Formula  Symmetry  System  Method  Calculated bandgap energy [eV]
ordered Mg0.4Cd0.4Hg0.2S0.2Se0.8  Pm  -  hybrid DFT (HSE06)  1.6
In2GaSb3(001) surface  C2/m  slab thickness = 16.8 Å  v2-sregTM  0.0